First-principles data

| Compound | Symmetry | Case | Method | Remark | Net spin on the atom (in its Voronoi cell) [electrons] |
|---|---|---|---|---|---|
| wurtzite ZnO | P6_3mc | nitrogen–copper defect pair (N_{O}–Cu_{Zn}), charge +3, spin 1/2, about Cs symmetry, nucleus: Cu with 2 O at 1.81 Å and 1 N at 1.88 Å, part of the defect, 1.88 Å from the atom with the most spin | DD-PBE0 on HSE06 geometries | may be spin-contaminated | -0.448 |
| baddeleyite (ZrO2) | - | osmium substitutional on zirconium, charge -1, spin 1/2, about C1 symmetry, nucleus: Os with 6 O at 2.01 to 2.21 Å, part of the defect and with the most spin | PBEsol on HSE06 geometries | - | 0.770 |